Computed values

Calculations on WOCl4 adsorbed on a full inhibitor layer of aniline (bound by aniline → C6H6N* + ½ H2; 2.7 per nm²), less one molecule per cell, on bare W(110) slab (slab cell with a surface area of 1.48 nm²) with rev-vdW-DF2//r2SCAN+rVV10 (remark: not checked against measurements) yield a molecular adsorption energy (negative if bound) of -4.47 eV.

With RPBE//r2SCAN+rVV10, we obtain for H2 adsorbed on a full inhibitor layer of trimethoxy(phenyl)silane (bound by SiPh(OMe)3 → SiC9H13O3* + ½ H2; 1.3 per nm²) on bare Mo(110) (1.54 nm² cell) (remark: r2SCAN+rVV10 missed its lab check on layers' densities and losses) a molecular adsorption energy (negative if bound) of -0.03 eV.

Calculations on tricarbonyl(trimethylenemethane)ruthenium adsorbed on a full inhibitor layer of 1,3-diisopropylimidazol-2-ylidene (bound by IiPr → C9H15N2* + ½ H2; 1.7 per nm²), less one molecule per cell, on TiN(100) (clean surface) (slab cell with a surface area of 1.78 nm²) with rev-vdW-DF2//r2SCAN+rVV10 (remark: not checked against measurements) yield a molecular adsorption energy (negative if bound) of -0.98 eV.

With optB88-vdW//r2SCAN+rVV10, we obtain for tetrakis(dimethylamido)hafnium adsorbed on a full inhibitor layer of butanethiol (bound by BuSH + OH* → C4H9S* + H2O; 5.8 per nm²) on hydroxylated (0001) surface of hexagonal La2O3 with 10.0 OH groups per nm² (slab cell with a surface area of 1.20 nm²) (remark: not checked against measurements; the slab has a lower form; the surface has many forms, and lower ones may exist) a molecular adsorption energy (negative if bound) of -0.86 eV.

With r2SCAN+rVV10, we obtain for HfCl4 adsorbed on a full inhibitor layer of trimethoxy(propyl)silane (bound by Si(nPr)(OMe)3 + H* → SiC5H13O2* + CH4O; 2.0 per nm²) on OH-terminated a-WO3 (4.1 OH/nm²) as a model for tungsten native oxide (slab cell with a surface area of 1.46 nm²) (remark: not checked against measurements; one patch of a glass that a learned potential made) a molecular adsorption energy (negative if bound) of -0.99 eV.

Calculations on dimethylbis(methylcyclopentadienyl)hafnium adsorbed on a full inhibitor layer of acetylacetone (enol) (bound by Hacac + OH* → C5H7O2* + H2O; 3.3 per nm²), less one molecule per cell, on amorphous HfO2 with 6.7 OH/nm² (slab cell with a surface area of 1.19 nm²) with optB88-vdW//r2SCAN+rVV10 (remark: not checked against measurements; one patch of a glass that a learned potential made) yield a molecular adsorption energy (negative if bound) of -0.95 eV.

With r2SCAN+rVV10, we obtain for trimethoxy(propyl)silane adsorbed on bare cubic TaN(100), distorted (1.54 nm² cell) (remark: not checked against measurements; a structure isn't fully relaxed; the ideal slab's distortion is peculiar to this cell) a molecular adsorption energy (negative if bound) of -3.26 eV.

With HSE06-D3(BJ)//r2SCAN+rVV10, we obtain for tricarbonyl(trimethylenemethane)ruthenium adsorbed on a full inhibitor layer of 1,2-ethanedithiol (bound by ethanedithiol + NH2* → C2H5S2* + NH3; 3.4 per nm²), less one molecule per cell, on amorphous Si3N4 with surface densities of 4.3 NH2 and 4.3 NH per nm² (slab cell with a surface area of 1.16 nm²) (remark: not checked against measurements; one patch of a glass that a learned potential made; the reference layer relaxed to a lower form; the slab has a lower form) a molecular adsorption energy (negative if bound) of -0.83 eV.

Calculations on bis(ethylcyclopentadienyl)ruthenium adsorbed on bare Cu(100) slab (slab cell with a surface area of 1.01 nm²) with RPBE//r2SCAN+rVV10 (remark: not checked against measurements; crowded by its periodic images) yield a molecular adsorption energy (negative if bound) of 0.62 eV.

With HSE06-D3(BJ)//r2SCAN+rVV10, we obtain for H2 adsorbed on Si(100)-(2×1), with one H on each dimer atom, carrying the product of Si-H* + Ru(cymene)(chd) → Si-Ru(cymene)(chd·H)* (slab cell with a surface area of 1.18 nm²) (remark: not checked against measurements; the precursor's own reaction is doubtful) a molecular adsorption energy (negative if bound) of -0.09 eV.

Calculations on bis(ethylcyclopentadienyl)ruthenium adsorbed on a full inhibitor layer of butanethiol (bound by BuSH → C4H9S* + ½ H2; 6.5 per nm²) on bare NiAl(110) (0.92 nm² cell) with optB88-vdW//r2SCAN+rVV10 (remark: not checked against measurements; crowded by its periodic images) yield a molecular adsorption energy (negative if bound) of -0.96 eV.

Calculations on bis(ethylcyclopentadienyl)ruthenium adsorbed on a full inhibitor layer of FC6H4NH2 (bound by FC6H4NH2 → C6H5NF* + ½ H2; 2.5 per nm²), less one molecule per cell, on bare Ru(0001) slab (slab cell with a surface area of 1.57 nm²) with rev-vdW-DF2//r2SCAN+rVV10 (remark: not checked against measurements) yield a molecular adsorption energy (negative if bound) of -0.87 eV.

With HSE06-D3(BJ)//r2SCAN+rVV10, we obtain for HfCl4 adsorbed on a full inhibitor layer of phenol (bound by phenol + OH* → C6H5O* + H2O; 4.1 per nm²) on amorphous SiO2 with 4.1 OH/nm² (slab cell with a surface area of 1.45 nm²) (remark: not checked against measurements; one patch of a glass that a learned potential made; the slab has a lower form) a molecular adsorption energy (negative if bound) of -0.68 eV.

With RPBE//r2SCAN+rVV10, we obtain for bis(cyclopentadienyl)ruthenium adsorbed on bare Co(0001) slab (slab cell with a surface area of 0.84 nm²) (remark: not checked against measurements; crowded by its periodic images; the adsorbed molecule has a nearly broken bond) a molecular adsorption energy (negative if bound) of 1.04 eV.

Calculations on tricarbonyl(trimethylenemethane)ruthenium adsorbed on a full inhibitor layer of ethanol (bound by EtOH + OH* → C2H5O* + H2O; 3.4 per nm²) on amorphous MoO3 with 4.1 OH per nm² (a model of molybdenum's native oxide) (1.46 nm² cell) with r2SCAN+rVV10 (remark: not checked against measurements; one patch of a glass that a learned potential made) yield a molecular adsorption energy (negative if bound) of -0.71 eV.

With r2SCAN+rVV10, we obtain for H2O adsorbed on a full inhibitor layer of trimethoxy(propyl)silane (bound by Si(nPr)(OMe)3 → SiC6H15O3* + ½ H2; 1.8 per nm²) on bare Pt(111) slab (slab cell with a surface area of 1.67 nm²) (remark: this method missed its lab check on layers' densities and losses) a molecular adsorption energy (negative if bound) of -0.62 eV.